First-principles data

r2SCAN predicts that C on P's site at the P core of the Lomer edge dislocation in GaP in F-43m (Burgers vector 1/2⟨110⟩, line along ⟨110⟩, glide plane (001), core structure: 5/7 ring, one defect per 15.4 Å of line) (remark: the crystal between the cell's cores is strongly sheared) has a distance between carbon and its closest atom in the bulk, charge -1 of 2.03 angstrom and a Lowdin charge of C, bulk defect in charge state -1 of -0.76 e.
r2SCAN gives C_i at the threading screw dislocation (b = c) in AlN (aluminum nitride) in P6$_3$mc, No. 186 (b = [0001], u = [0001], lowest-energy core of those found, linear defect density 1/(10.0 Å)) a d$_{NN}$(C) at the dislocation core, q = 0 of 1.31 angstrom, a net atomic charge of C at the dislocation core from Löwdin population analysis, charge state 0 of 0.06 e, a distance r from the core center, most stable site, charge state 0 of 1.6 angstrom and an excess Voronoi volume of its most stable site in the clean dislocation core, for charge state 0 of 8.5 %.
r2SCAN gives C_P substitutional defect at a 90° Shockley partial with P core in InP (indium phosphide) in F-43m, No. 216 (Burgers vector 1/6⟨112⟩, line along ⟨110⟩, glide plane (111), core structure: glide set, with the double-period reconstruction, one defect per 16.7 Å of line) a distance between carbon and its closest atom in the bulk, charge -1 of 2.22 angstrom and a Lowdin charge of C, bulk defect in charge state -1 of -0.84 e.
PBEsol predicts that C interstitial at the 60° 1/2⟨110⟩ dislocation in Pt in Fm-3m, No. 225 (dislocation with b = 1/2⟨110⟩ lying along ⟨110⟩ in the (111) slip plane, defect–image distance 8.3 Å along the line) has a distance between C and its closest neighboring atom at the core of 1.93 angstrom, a q_Löwdin(C) at the dislocation core of -0.58 e, a core-centre distance of the minimum-energy site of 2.2 angstrom and an excess Voronoi volume of its most stable site in the clean dislocation core of 5.4 %.